Computed values

When a freestanding (101)-oriented tetragonal Hf0.5Zr0.5O2 (P42/nmc) thin film with a thickness of 5 cation layers (indexed on a 3.6 × 3.6 × 5.2 Å cell, Hf and Zr in alternate planes, with 1 × (3 O replaced by 2 N) on each face per 45 Å² cell) is calculated with one-shot HSE06 on r²SCAN+rVV10 orbitals and geometries (remark: not checked against measurements; it may have no barrier to the lower form; only metastable), the specific surface energy (mean of both faces, relative to the crystal and free NH3 and H2O at 0 K) is 2.83 J m⁻², the E_rel w.r.t. bulk monoclinic P21/c, NH3(g) and H2O(g) at 0 K is 922.3 meV per cation, the energy to replace 3 O of the bare film with 2 N, using NH3 and producing H2O (negative if favored) is 4.644 eV and the IP − IP_bare (each from the bulk valence band edge and averaged over both faces) is 0.03 eV.
We ran PW6B95-D3(BJ)//ωB97X-D3(BJ) on the reactant complex of the gas-phase ligand exchange ScCp3 + AlH3 → ScHCp2 + AlH2Cp (total electron spin 0) (remark: not checked against measurements) and found that its ΔH_298 with respect to the isolated reactants is -57.0 kJ/mol.
We ran r2SCAN meta-GGA on an In atom (bonded to 6 O; 3.83 Å from the defect) (the higher in coupling of 2 such) at an O vacancy holding one H (charge +1; as H on metal; the missing O was bonded to 2 In and 1 Zn; nearest metals In at 2.0 Å, In at 2.1 Å, Zn at 2.2 Å, Zn at 3.1 Å and Ga at 3.2 Å) in amorphous InGaZnO4 with a low mass density of 5.24 g cm⁻³ (remark: such values missed their lab check, which had only other elements; a learned potential made the glass) and found that its C_Q(¹¹⁵In) is 67 MHz and its electric-field-gradient (EFG) asymmetry η is 0.81.
We ran rev-vdW-DF2//r²SCAN+rVV10 on the reaction Mo(CO)6 → Mo(CO)5* + CO* at a full inhibitor layer of 3-hexyne (bound by hexyne → C6H9* + ½ H2; 3.4 per nm²) on bare (110) face of tungsten (in-plane cell area 1.48 nm²) (remark: not checked against measurements; other bonds change too) and found that its reaction energy from the separated reactants to the adsorbed products is 0.78 eV.